Crystal  Space group  Theory  Result
C8H16Ag2N8Pt  P-1  r2SCAN+rVV10  electron effective mass at 4° from the a axis 0.32 m_e; conduction-band effective mass 4° off the ac-plane normal 2.0 m_e
PbTiO3  R-3  DFT-r2SCAN  electron mass m* in the basal (ab) plane 1.2 m_e; electron m* (∥ c) 0.83 m_e
TlCoGaO4  Imma  r2SCAN+U  electron m* (∥ c) 0.20 m_e; electron m* (∥ a) 0.20 m_e; electron effective mass me* along the b direction 0.23 m_e
K3CdB5O10  P21/c  DFT-r2SCAN  electron m* (∥ c) 0.54 m_e; electron effective mass perpendicular to the bc plane 0.63 m_e; electron effective mass me* along the b direction 0.65 m_e
LaFe12O19  P63/mmc  r2SCAN+U  electron mass m* in the basal (ab) plane 1.7 m_e; electron m* (∥ c) 5.2 m_e
C4H8ClN  P21/c  r2SCAN+rVV10  electron effective mass at 7° from the a axis 1.3 m_e; electron mass 7° off the ab-plane normal 3.8 m_e; electron effective mass me* along the b direction 3.9 m_e
Ac6TcO12  R-3  DFT-r2SCAN  electron mass m* in the basal (ab) plane 21 m_e; electron m* (∥ c) 10 m_e
Mn(OH)Br  P63mc  r2SCAN+U+rVV10  electron mass m* in the basal (ab) plane 0.39 m_e; electron m* (∥ c) 0.33 m_e
Rb2Np3O8(TeO3)2  P-1  DFT-r2SCAN  me* at 12° from [1−1−1] 7.5 m_e; electron effective mass at 18° from the normal to the bc plane 15 m_e
SrPb2SnCl8  Pmmm  r2SCAN+rVV10  electron m* (∥ c) 0.36 m_e; electron m* (∥ a) 0.36 m_e; electron effective mass me* along the b direction 0.97 m_e
Ba2CaPuO6  C2/m  DFT-r2SCAN  electron effective mass me* along the b direction 13 m_e; electron mass 19° off the ab-plane normal 29 m_e
beta-Al2TiO5  -  DFT-r2SCAN  electron m* (∥ a) 1.8 m_e; electron effective mass me* along the b direction 4.1 m_e; electron m* (∥ c) 4.2 m_e